Crystal  Space group  Method  Density of states within about 0.4 eV of the Fermi energy [states/eV per atom]
VWIr2  Imma  HISS  0.345